Within r2SCAN with half a core hole, an O atom (neighbours Ga at 1.80 Å (which has 4 O), In at 2.13 Å (5 O), In at 2.20 Å (5 O); 2.74 Å from the defect) at an O vacancy (charge 0; the missing O was bonded to 2 In and 2 Ga; nearest metals Ga at 1.8 Å, In at 1.9 Å, Ga at 2.4 Å, In at 2.6 Å and Ga at 3.4 Å) in amorphous InGaZnO4 of low density (5.53 g/cm³) (remark: such values missed their lab check; a learned potential made the glass) is found to have a shift of the onset of the O K-edge absorption (relative to the same atom without the defect) of 0.04 eV and a shift of the centroid of the O K-edge absorption (relative to the same atom without the defect) of -0.34 eV.
Within LAK with a full core hole on r2SCAN geometries, an O atom (neighbours Ga at 2.01 Å (which has 5 O), In at 2.16 Å (5 O), In at 2.24 Å (4 O), In at 2.34 Å (6 O); 2.62 Å from the defect) at an O vacancy (charge +2; the missing O was bonded to 2 In and 1 Ga; nearest metals In at 2.3 Å, In at 2.4 Å, Ga at 3.3 Å, In at 3.4 Å and In at 3.6 Å) in amorphous In-Ga oxide (In:Ga = 1:1) (remark: such values missed their lab check; a learned potential made the glass) is found to have a shift of the onset of the O K-edge absorption (relative to the same atom without the defect) of -0.47 eV and a shift of the centroid of the O K-edge absorption (relative to the same atom without the defect) of -0.22 eV.
Within r2SCAN with half a core hole, an O atom (neighbours Ga at 1.84 Å (which has 4 O), In at 2.03 Å (4 O), In at 2.23 Å (4 O); 3.54 Å from the defect) at an O vacancy (charge 0; the missing O was bonded to 1 In and 2 Ga; nearest metals In at 1.6 Å, Ga at 1.7 Å, Ga at 2.4 Å, Ga at 3.2 Å and Ga at 3.7 Å) in non-crystalline In-Ga oxide of metal composition In:Ga = 1:2 (remark: such values missed their lab check; a learned potential made the glass) is found to have a shift of the onset of the O K-edge absorption (relative to the same atom without the defect) of -0.52 eV and a shift of the centroid of the O K-edge absorption (relative to the same atom without the defect) of -0.08 eV.
Within LAK with a full core hole on r2SCAN geometries, an O atom (of a hydroxyl; neighbours In at 2.15 Å (which has 6 O), In at 2.24 Å (6 O), In at 2.39 Å (5 O); H at 0.981 Å; 0.98 Å from the defect) at interstitial H (charge +1; as a hydroxyl; nearest metals Ga at 2.6 Å, In at 2.6 Å, Ga at 2.7 Å, In at 2.8 Å and In at 3.0 Å) in amorphous phase of In-Ga-Zn-O with 2:3:1 cation stoichiometry (remark: such values missed their lab check; a learned potential made the glass) is found to have a shift of the onset of the O K-edge absorption (relative to the same atom without the defect) of 2.38 eV and a shift of the centroid of the O K-edge absorption (relative to the same atom without the defect) of 1.05 eV.
An O atom (neighbours Zn at 2.00 Å (which has 4 O), In at 2.09 Å (4 O), Zn at 2.11 Å (4 O), In at 2.30 Å (6 O); 2.69 Å from the defect) at an O vacancy (charge +2; the missing O was bonded to 2 In and 2 Zn; nearest metals Zn at 2.1 Å, In at 2.2 Å, In at 2.3 Å, Zn at 2.4 Å and Zn at 3.2 Å) in amorphous phase of In-Ga-Zn-O with 5:1:6 cation stoichiometry was studied in LAK with a full core hole on r2SCAN geometries (remark: such values missed their lab check; a learned potential made the glass), where its shift of the onset of the O K-edge absorption (relative to the same atom without the defect) equals -0.09 eV and its shift of the centroid of the O K-edge absorption (relative to the same atom without the defect) equals 0.13 eV.
Within r2SCAN with half a core hole, an O atom (of a hydroxyl; neighbours In at 2.08 Å (which has 6 O), In at 2.29 Å (6 O), In at 2.51 Å (7 O); H at 0.982 Å; 0.98 Å from the defect) at interstitial H (charge +1; as a hydroxyl; nearest metals Zn at 2.5 Å, In at 2.5 Å, Ga at 2.7 Å, In at 2.7 Å and In at 2.9 Å) in amorphous phase of In-Ga-Zn-O with 2:1:1 cation stoichiometry (remark: such values missed their lab check; a learned potential made the glass; includes a lasting rearrangement of the glass) is found to have a shift of the onset of the O K-edge absorption (relative to the same atom without the defect) of 1.90 eV and a shift of the centroid of the O K-edge absorption (relative to the same atom without the defect) of 1.32 eV.
Within r2SCAN with a full core hole, an O atom (neighbours Zn at 1.94 Å (which has 4 O), Zn at 1.95 Å (4 O), In at 2.11 Å (5 O); 3.9 Å from the defect) at an O vacancy (charge 0; the missing O was bonded to 1 In and 3 Zn; nearest metals Zn at 1.6 Å, Zn at 2.1 Å, Zn at 2.3 Å, In at 2.6 Å and Zn at 3.3 Å) in amorphous In-Zn oxide (In:Zn = 1:5) (remark: such values missed their lab check; a learned potential made the glass) is found to have a shift of the onset of the O K-edge absorption (relative to the same atom without the defect) of -0.46 eV and a shift of the centroid of the O K-edge absorption (relative to the same atom without the defect) of 0.17 eV.
An O atom (neighbours Zn at 1.98 Å (which has 4 O), Zn at 2.00 Å (4 O), In at 2.15 Å (5 O), In at 2.25 Å (6 O); 2.56 Å from the defect) at an O vacancy (charge 0; the missing O was bonded to 1 In and 2 Zn; nearest metals Zn at 1.6 Å, Zn at 1.6 Å, In at 2.1 Å, Zn at 2.8 Å and In at 3.0 Å) in amorphous phase of In-Ga-Zn-O with 1:1:2 cation stoichiometry was studied in LAK with a full core hole on r2SCAN geometries (remark: such values missed their lab check; a learned potential made the glass), where its shift of the onset of the O K-edge absorption (relative to the same atom without the defect) equals -0.62 eV and its shift of the centroid of the O K-edge absorption (relative to the same atom without the defect) equals -0.21 eV.
Within r2SCAN with half a core hole, an O atom (neighbours Ga at 1.85 Å (which has 4 O), Ga at 1.92 Å (4 O), Zn at 1.96 Å (4 O); 2.76 Å from the defect) at an O vacancy (charge 0; the missing O was bonded to 2 Ga and 1 Zn; nearest metals Zn at 1.5 Å, Ga at 1.9 Å, Ga at 2.4 Å, Zn at 3.2 Å and Zn at 3.4 Å) in amorphous Ga-Zn oxide (Ga:Zn = 1:2) (remark: such values missed their lab check; a learned potential made the glass) is found to have a shift of the onset of the O K-edge absorption (relative to the same atom without the defect) of -0.36 eV and a shift of the centroid of the O K-edge absorption (relative to the same atom without the defect) of -0.27 eV.
Within r2SCAN with half a core hole, an O atom (neighbours Zn at 1.96 Å (which has 4 O), Zn at 1.97 Å (3 O), Zn at 2.05 Å (4 O), Zn at 2.09 Å (4 O); 2.95 Å from the defect) at an O vacancy (charge 0; the missing O was bonded to 2 Ga and 1 Zn; nearest metals Ga at 1.6 Å, Ga at 1.8 Å, Zn at 2.5 Å, Zn at 3.0 Å and Zn at 3.4 Å) in non-crystalline Ga-Zn oxide of metal composition Ga:Zn = 1:5 (remark: such values missed their lab check; a learned potential made the glass) is found to have a shift of the onset of the O K-edge absorption (relative to the same atom without the defect) of -0.27 eV and a shift of the centroid of the O K-edge absorption (relative to the same atom without the defect) of -0.10 eV.
An O atom (neighbours Ga at 1.86 Å (which has 4 O), Ga at 1.98 Å (5 O), In at 2.18 Å (6 O), In at 2.26 Å (5 O); 3.97 Å from the defect) at an O vacancy (charge 0; the missing O was bonded to 2 In and 1 Ga; nearest metals In at 1.7 Å, In at 1.9 Å, Ga at 2.6 Å, Ga at 3.1 Å and Ga at 3.4 Å) in amorphous phase of In-Ga-Zn-O with 3:2:1 cation stoichiometry was studied in r2SCAN with half a core hole (remark: such values missed their lab check; a learned potential made the glass), where its shift of the onset of the O K-edge absorption (relative to the same atom without the defect) equals -0.29 eV and its shift of the centroid of the O K-edge absorption (relative to the same atom without the defect) equals -0.07 eV.
An O atom (of a hydroxyl; neighbours Zn at 2.12 Å (which has 5 O), In at 2.18 Å (5 O), In at 2.34 Å (6 O); H at 0.987 Å; 0.99 Å from the defect) at interstitial H (charge +1; as a hydroxyl; nearest metals In at 2.5 Å, Zn at 2.5 Å, In at 2.6 Å, In at 2.8 Å and In at 3.0 Å) in amorphous phase of In-Ga-Zn-O with 4:1:1 cation stoichiometry was studied in r2SCAN with a full core hole (remark: such values missed their lab check; a learned potential made the glass), where its shift of the onset of the O K-edge absorption (relative to the same atom without the defect) equals 2.13 eV and its shift of the centroid of the O K-edge absorption (relative to the same atom without the defect) equals 0.62 eV.
An O atom (of a hydroxyl; neighbours Ga at 1.96 Å (which has 5 O), Ga at 1.97 Å (5 O); H at 1.005 Å; 1.01 Å from the defect) at interstitial H (charge +1; as a hydroxyl; nearest metals Ga at 2.3 Å, Ga at 2.4 Å, Ga at 2.5 Å, Ga at 2.6 Å and Ga at 3.4 Å) in non-crystalline Ga-Zn oxide of metal composition Ga:Zn = 5:1 was studied in r2SCAN with a full core hole (remark: such values missed their lab check; a learned potential made the glass; includes a lasting rearrangement of the glass), where its shift of the onset of the O K-edge absorption (relative to the same atom without the defect) equals 1.49 eV and its shift of the centroid of the O K-edge absorption (relative to the same atom without the defect) equals 0.97 eV.
An O atom (neighbours Zn at 1.92 Å (which has 4 O), Zn at 2.04 Å (4 O), Ga at 2.08 Å (4 O), In at 2.12 Å (5 O); 2.49 Å from the defect) at an O vacancy (charge 0; the missing O was bonded to 2 Ga and 2 Zn; nearest metals Ga at 1.5 Å, Ga at 1.6 Å, Zn at 2.5 Å, Zn at 2.8 Å and Zn at 3.3 Å) in amorphous phase of In-Ga-Zn-O with 1:1:4 cation stoichiometry was studied in LAK with a full core hole on r2SCAN geometries (remark: such values missed their lab check; a learned potential made the glass; includes a lasting rearrangement of the glass), where its shift of the onset of the O K-edge absorption (relative to the same atom without the defect) equals -0.28 eV and its shift of the centroid of the O K-edge absorption (relative to the same atom without the defect) equals -0.11 eV.
An O atom (neighbours Zn at 2.17 Å (which has 5 O), In at 2.27 Å (5 O), In at 2.28 Å (5 O), In at 2.30 Å (5 O), In at 2.31 Å (6 O); 2.33 Å from the defect) at an O vacancy (charge 0; the missing O was bonded to 3 In; nearest metals In at 1.7 Å, In at 2.3 Å, In at 2.5 Å, In at 3.0 Å and In at 3.2 Å) in amorphous In-Zn oxide (In:Zn = 2:1) was studied in LAK with a full core hole on r2SCAN geometries (remark: such values missed their lab check; a learned potential made the glass; the structure isn't a minimum in HSE06), where its shift of the onset of the O K-edge absorption (relative to the same atom without the defect) equals -0.23 eV and its shift of the centroid of the O K-edge absorption (relative to the same atom without the defect) equals -0.09 eV.
Within LAK with a full core hole on r2SCAN geometries, the O atom (of those within 4 Å) whose 1s level changes most at an O vacancy (charge +2) in amorphous Ga-Zn oxide (Ga:Zn = 1:1) (remark: such values missed their lab check; a learned potential made the glass; most sites include a lasting rearrangement of the glass) is found to have a shift of the onset of the O K-edge absorption (relative to the same atom without the defect, mean over 36 sites) of -0.04 eV, a shift of the onset of the O K-edge absorption (relative to the same atom without the defect, lowest of 36 sites) of -1.04 eV, a shift of the onset of the O K-edge absorption (relative to the same atom without the defect, highest of 36 sites) of 1.13 eV, a scatter (1σ) of the shift of the onset of the O K-edge absorption (over 36 sites) of 0.52 eV, a shift of the onset of the O K-edge absorption (relative to the same atom without the defect, mean over the 12 sites where it's bonded to 2 Ga and 1 Zn) of -0.09 eV and a shift of the onset of the O K-edge absorption (relative to the same atom without the defect, mean over the 3 sites where it's bonded to 2 Ga and 2 Zn) of 0.26 eV.
An O atom (neighbours Ga at 1.87 Å (which has 3 O), Ga at 1.88 Å (5 O), Ga at 1.98 Å (5 O); 3.06 Å from the defect) at an O vacancy (charge 0; the missing O was bonded to 3 Ga; nearest metals Ga at 1.4 Å, Ga at 1.6 Å, Ga at 2.0 Å, Zn at 3.4 Å and Ga at 3.5 Å) in amorphous Ga-Zn oxide (Ga:Zn = 2:1) was studied in LAK with a full core hole on r2SCAN geometries (remark: such values missed their lab check; a learned potential made the glass), where its shift of the onset of the O K-edge absorption (relative to the same atom without the defect) equals -1.01 eV and its shift of the centroid of the O K-edge absorption (relative to the same atom without the defect) equals 0.13 eV.
Within LAK with a full core hole on r2SCAN geometries, an O atom (neighbours In at 2.11 Å (which has 5 O), In at 2.14 Å (5 O), In at 2.20 Å (5 O); 3.22 Å from the defect) at an O vacancy (charge +2; the missing O was bonded to 3 In; nearest metals In at 2.3 Å, In at 2.5 Å, In at 3.0 Å, In at 3.6 Å and In at 3.7 Å) in non-crystalline In-Zn oxide of metal composition In:Zn = 5:1 (remark: such values missed their lab check; a learned potential made the glass; includes a lasting rearrangement of the glass) is found to have a shift of the onset of the O K-edge absorption (relative to the same atom without the defect) of -0.74 eV and a shift of the centroid of the O K-edge absorption (relative to the same atom without the defect) of 0.27 eV.
An O atom (neighbours Zn at 1.93 Å (which has 4 O), In at 2.05 Å (5 O), In at 2.13 Å (6 O); 3.23 Å from the defect) at an O vacancy (charge +2; the missing O was bonded to 3 Zn; nearest metals Zn at 2.1 Å, Zn at 2.2 Å, Zn at 2.8 Å, Zn at 2.8 Å and Zn at 3.2 Å) in non-crystalline In-Zn oxide of metal composition In:Zn = 1:2 was studied in r2SCAN with half a core hole (remark: such values missed their lab check; a learned potential made the glass), where its shift of the onset of the O K-edge absorption (relative to the same atom without the defect) equals -0.35 eV and its shift of the centroid of the O K-edge absorption (relative to the same atom without the defect) equals -0.03 eV.
Within r2SCAN with half a core hole, an O atom (of a hydroxyl; neighbours Ga at 1.88 Å (which has 4 O), In at 2.14 Å (6 O); H at 0.973 Å; 0.97 Å from the defect) at interstitial H (charge +1; as a hydroxyl; nearest metals Ga at 2.4 Å, Ga at 2.6 Å, In at 2.7 Å, Ga at 2.9 Å and Ga at 3.6 Å) in non-crystalline In-Ga oxide of metal composition In:Ga = 1:5 (remark: such values missed their lab check; a learned potential made the glass) is found to have a shift of the onset of the O K-edge absorption (relative to the same atom without the defect) of 1.73 eV and a shift of the centroid of the O K-edge absorption (relative to the same atom without the defect) of 1.05 eV.
Within r2SCAN with half a core hole, an O atom (of a hydroxyl; neighbours Ga at 1.89 Å (which has 4 O), Ga at 1.97 Å (5 O); H at 0.984 Å; 0.98 Å from the defect) at interstitial H (charge +1; as a hydroxyl; nearest metals Ga at 2.3 Å, Ga at 2.4 Å, In at 2.8 Å, Ga at 2.9 Å and In at 3.0 Å) in amorphous phase of In-Ga-Zn-O with 1:2:1 cation stoichiometry (remark: such values missed their lab check; a learned potential made the glass; includes a lasting rearrangement of the glass) is found to have a shift of the onset of the O K-edge absorption (relative to the same atom without the defect) of 2.02 eV and a shift of the centroid of the O K-edge absorption (relative to the same atom without the defect) of 1.24 eV.
An O atom (neighbours Ga at 1.91 Å (which has 5 O), Ga at 1.92 Å (4 O), Ga at 1.96 Å (4 O); 2.16 Å from the defect) at an O vacancy (charge +2; the missing O was bonded to 3 Ga; nearest metals Ga at 1.9 Å, Ga at 2.4 Å, Ga at 2.7 Å, Ga at 3.0 Å and Ga at 3.2 Å) in Ga$_{2}$O$_{3}$ in the amorphous phase was studied in r2SCAN with half a core hole (remark: such values missed their lab check; a learned potential made the glass), where its shift of the onset of the O K-edge absorption (relative to the same atom without the defect) equals 0.34 eV and its shift of the centroid of the O K-edge absorption (relative to the same atom without the defect) equals 0.04 eV.
Within r2SCAN with a full core hole, an O atom (of a hydroxyl; neighbours Zn at 1.96 Å (which has 4 O), Zn at 2.00 Å (4 O), Zn at 2.21 Å (4 O); H at 0.979 Å; 0.98 Å from the defect) at interstitial H (charge +1; as a hydroxyl; nearest metals Zn at 2.4 Å, Zn at 2.4 Å, Zn at 2.6 Å, Ga at 2.8 Å and Zn at 2.8 Å) in amorphous phase of In-Ga-Zn-O with 1:3:6 cation stoichiometry (remark: such values missed their lab check; a learned potential made the glass; includes a lasting rearrangement of the glass) is found to have a shift of the onset of the O K-edge absorption (relative to the same atom without the defect) of 2.26 eV and a shift of the centroid of the O K-edge absorption (relative to the same atom without the defect) of 0.59 eV.
An O atom (of a hydroxyl; neighbours Ga at 1.90 Å (which has 5 O), In at 2.08 Å (5 O); H at 0.987 Å; 0.99 Å from the defect) at interstitial H (charge +1; as a hydroxyl; nearest metals Ga at 2.5 Å, In at 2.7 Å, In at 2.8 Å, Ga at 3.1 Å and In at 3.1 Å) in non-crystalline In-Ga oxide of metal composition In:Ga = 2:1 was studied in r2SCAN with a full core hole (remark: such values missed their lab check; a learned potential made the glass; includes a lasting rearrangement of the glass), where its shift of the onset of the O K-edge absorption (relative to the same atom without the defect) equals 1.67 eV and its shift of the centroid of the O K-edge absorption (relative to the same atom without the defect) equals 1.11 eV.